At the r²SCAN+U level, triclinic CrCaP2O7 (P-1, no. 2) shows a rigidity modulus of 36 GPa and a Young's modulus of elasticity of 93 GPa.

At the r2SCAN level, tetragonal Sn3Mn3La2Sr (P4/nmm, no. 129) shows a maximum atomic magnetic moment μ_max of 4.19 Bohr magnetons, a volume magnetization μ_0M of 0.00 T, an unsigned degree of spin polarisation at E_F of 0.00 % and an energy gain of the FM state over the most stable alternative spin configuration of -123 meV per magnetic atom.

At the r2SCAN level, orthorhombic Ti3O3N2 (Cmcm, no. 63) shows a calculated Kane parameter E_p for the transition across the lowest direct bandgap of 1.08 eV.

Measurements on VO(PO4) (phase not stated) find a formation enthalpy of -1658.5 kJ/mol (298 K). At the r2SCAN level, VO(PO4) (P4/nmm) shows a formation energy of -2.42 eV/atom.

At the r2SCAN level, rhombohedral TmHO (R-3m, no. 166) (remark: 4f moments left out) shows a magnetic moment of 0.00 μ_B/atom.

According to DD-r²SCANH with spin-orbit coupling, trigonal Sr3BaCs4As4O12 (P3, no. 143) has a calculated energy band gap of 5.82 eV.

At the r2SCAN level, Ag4Zn (I4/m) shows a D_calc of 9.91 g/cm3, a formation energy with respect to competing phases of 16 meV/atom, a crystal binding energy relative to isolated atoms of 2.60 eV/atom and a total DOS at the Fermi energy of 0.26 per eV per atom.

According to anisotropic Eliashberg theory in r²SCAN, cubic CuLi2Si (F-43m, no. 216) (spin-orbit: if heavy) has an anisotropic Eliashberg Tc with the r2SCAN functional (incl. SOC correction, if any) of 0.0 K.

At the HSE06 level, rhombohedral Al3CoO6 (R3, no. 146) shows a calculated energy band gap of 4.77 eV.

According to r²SCAN+rVV10, cubic Ir3YB (Pm-3m, no. 221) has a calculated energy band gap of 0.00 eV.

At the r2SCAN level, HfW2O8 (C2/c) shows a D_calc of 6.46 g/cm3, a formation energy with respect to competing phases of 43 meV/atom and a crystal binding energy relative to isolated atoms of 6.77 eV/atom.

According to r2SCAN, MgSi11C11 (P3m1) (temperature: 300) has a κ_L,c(300 K) from DFT (r2SCAN) + phonon BTE of 53.14 W/(m K).

According to r2SCAN, triclinic Sr2Te7O16 (P1, no. 1) has a formation energy of -1.44 eV/atom.

According to r2SCAN, tetragonal ZnBe2Ni3 (P4/mmm, no. 123) has a rigidity modulus of 98 GPa and a Young's modulus of elasticity of 251 GPa.

According to r²SCAN+rVV10, monoclinic WTa4Sb3As (Cm, no. 8) has a bulk modulus K of 125 GPa.

According to r²SCAN+U+rVV10, triclinic CuLuO3 (P-1, no. 2) has a V/N of 11.7 Å³/atom.

At the r²SCAN+rVV10 level, hexagonal DyHS (P6_3/mmc, no. 194) (remark: 4f moments left out) shows a magnetic moment of 0.00 μ_B/atom.

At the r2SCAN level, orthorhombic Rh2PrSbN (Cmcm, no. 63) shows a width of the spectral range with hyperbolic behavior of 0.00 eV, a chroma √(a*² + b*²) of 4, a L* value of 76, an a* value of 0.00, a b* component in CIE L*a*b* color space of 4 and a minimum plasma energy over polarizations of 2.76 eV.

According to r2SCAN, hexagonal WB3As5 (P6_3mc, no. 186) has a D_calc of 7.07 g/cm3, a formation energy with respect to competing phases of 93 meV/atom and a crystal binding energy relative to isolated atoms of 4.60 eV/atom.

According to r2SCAN, a (001) slab of monoclinic Fe2Mn2AsSe2 (P2_1/m, no. 11) has a surface energy σ of 0.37 J m⁻².

According to r2SCAN, a (213) slab of tetragonal Os2ReZr6 (I4/mcm, no. 140) has a vacuum work function of 3.92 eV.

According to DD-r²SCANH with spin-orbit coupling, tetragonal Ga2MgSiN4 (I-42m, no. 121) has a calculated energy band gap of 4.92 eV.

According to r2SCAN, Ga2VO4 (Imma) (wavelength: 633, thickness: 10) (remark: only rough, in a semimetal) has a ratio of the second-largest to the largest principal plasma energy of 0.90.

At the r²SCAN, from the optical spectrum level, Ca3LaInO4 (I4mm) shows a free-carrier plasma energy of 2.33 eV.